{"formula": "SiO2(101) (α-cristobalite, single SiOH: 4.9 nm⁻²)", "case": "O atom (in C10H10O3Sc; bonded to 2 O) of the adsorbed product of the step O-Sc(C5H5)2* + O3 → O-Sc(C5H5)(C5H5O3)* (earlier: ScCp3 binds at O-H and loses Cp as CpH), coverage 0.61 per nm²", "xc": "r2SCAN ΔSCF on r2SCAN+rVV10 geometries", "remark": "not checked against measurements; the product may have lower forms", "initial-state part of the O 1s shift (relative to O bonded to 2 O in gaseous O3) [eV]": -4.82}
{"formula": "H-terminated (111) face of diamond", "case": "neutral Al atom on C's site, 0.88 nm² cell", "xc": "r2SCAN+rVV10", "Al Bader charge, top atomic layer [e]": 2.37, "Bader partial charge on aluminum in the 2nd atomic layer [e]": 2.40, "net Bader charge on the Al atom in the third atomic layer [e]": 2.41, "Bader charge of the Al atom in the fourth atomic layer [e]": 2.41, "Bader charge of the Al atom (in the eighth atomic layer) [e]": 2.41, "Bader charge of the Al atom (in the top atomic layer, without that site's H) [e]": 2.27}
{"formula": "polar orthorhombic (Pca21) Hf0.5Zr0.5O2 with Sc on 6.25% of the cation sites and Cl on 3.12% of the anion sites", "case": "stress-free, one quasi-random Hf15Zr15Sc2O62Cl2 cell", "xc": "r2SCAN+rVV10", "average volume per cation [Å^3]": 33.99, "mean polar shift of the anions from ideal fluorite positions [Å]": 0.298}
{"formula": "the gas-phase oxidative addition Rh(Me-amd)(CO)2 + H2S → RhH(Me-amd)(SH)(CO)2", "case": "Me-amd: N,N'-dimethylacetamidinate", "xc": "ωB97M-V//ωB97X-D3(BJ)", "remark": "this method missed its lab check on transition metals' reaction enthalpies; a species has a lower, rearranged form", "molar reaction enthalpy ΔrH at T = 298 K [kJ/mol]": 10.4, "molar Gibbs energy change on reaction at 100 °C and a pressure of 1 bar [kJ/mol]": 67.9, "molar Gibbs energy change on reaction at 200 °C and a pressure of 1 bar [kJ/mol]": 83.5, "molar Gibbs energy change on reaction at 300 °C and a pressure of 1 bar [kJ/mol]": 98.9, "molar Gibbs energy change on reaction at 400 °C and a pressure of 1 bar [kJ/mol]": 114.1}
{"formula": "HfZrO4", "sg": "Pc", "case": "N on O's site next to Y on Zr's site, polar orthorhombic phase, Hf and Zr in alternate (001) planes, charge +3, spin 1/2, on the O site with 1 Hf and 2 Zr at a mean 2.11 Å, about C1 symmetry, nucleus: Hf with 6 O at 1.98 to 2.24 Å and 1 N at 2.25 Å, 2.25 Å from the atom with the most spin", "xc": "r2SCAN on HSE06 geometries", "net spin within the atom's Voronoi cell [electrons]": 0.016}
{"formula": "MoC", "sg": "P-6m2", "case": "Cd on Mo's site, rich limits set by the pure elements or spontaneous vacancies, ignoring other compounds", "xc": "r2SCAN", "remark": "not checked against measurements", "solution energy of Cd under Mo-rich conditions, relative to bulk Cd [eV]": 5.40, "solution energy of Cd under C-rich conditions, relative to bulk Cd [eV]": 4.97}
{"formula": "unsupported (001) nanosheet comprising 6 cationic layers of orthorhombic Pca21-ZrO2", "case": "polar axis c, 1×2 cell, with 2 × (OH⁻ added on the positive face and H⁺ added on the negative face), doped with 2 La for Zr and 1 O vacancy per 53 Å² cell, dopants in the middle layers", "xc": "LDA on r2SCAN+rVV10 geometries", "remark": "not checked against measurements; the doped film is only metastable; includes a rearrangement of a face", "solution energy (hexagonal La2O3 consumed, monoclinic ZrO2 formed) [eV per La]": -0.036}
{"formula": "rock-salt MgO", "case": "Na-on-Mg substitution adjacent to a N-on-O substitution, charge -1, spin 1/2, about C4v symmetry, nucleus: O with 6 Mg at 2.09 to 2.14 Å, 2.94 Å from the atom with the most spin, mean of 4 alike", "xc": "PBEsol on HSE06 geometries", "isotropic hyperfine interaction with the oxygen-17 nucleus [MHz]": -3.40, "electron–nuclear dipolar coupling constant T for ¹⁷O (A∥ = A_iso + 2T) [MHz]": -4.14, "oxygen-17 quadrupole coupling constant (QCC) [MHz]": -0.11, "net spin within the atom's Voronoi cell [electrons]": 0.024}